DFT results

the reaction CH3CH(CH3)OH* → CH3CH(CH2)OH* + H* on Rh(111) precovered with 2.5 Me-amd per nm² (1.57 nm² cell, Me-amd: N,N'-dimethylacetamidinate) was studied in harmonic transition-state theory on optB88-vdW//rev-vdW-DF2 (remark: the same calculation in rev-vdW-DF2 missed its lab check on clean surfaces' barriers; may be too fast, as any rise to the separated fragments isn't counted), where its log10(kf/s⁻¹) at 200 °C equals 4.0, its log10(kf/s⁻¹) at 300 °C equals 5.4 and its log10(kf/s⁻¹) at 400 °C equals 6.4.